cubic Pd (palladium) in Fm-3m, under [100] uniaxial tensile stress by r2SCAN meta-GGA (remark: a lower, probably false magnetic state was set aside; past the first instability in r2SCAN) → interatomic distance for the most elongated Pd–Pd neighbor pair under 7.5% tensile strain 2.833 Å, interatomic distance for the most elongated Pd–Pd neighbor pair under 10% tensile strain 2.860 Å, interatomic distance for the most elongated Pd–Pd neighbor pair under 12.5% tensile strain 2.890 Å, interatomic distance for the most elongated Pd–Pd neighbor pair under 15% tensile strain 2.921 Å, interatomic distance for the most elongated Pd–Pd neighbor pair under 17.5% tensile strain 2.954 Å, interatomic distance for the most elongated Pd–Pd neighbor pair under 20% tensile strain 2.988 Å